Simulation summary

| formula | symmetry | case | theory | result |
|---|---|---|---|---|
| CsPrS2 | R-3m | (11-20) surface, 4.2 Å film | PBEsol | average nearest-neighbor distance ⟨dNN⟩ 2.840 Å; height difference between the highest and lowest nuclei in the film 2.688 Å; separation of the closest pair of atoms 2.639 Å |
| Sr3BiO6 | R-3, #148 | Sb at the Bi position (site 2 of 2), 1 in 4 | PBEsol | ΔE_sub -2.29 eV |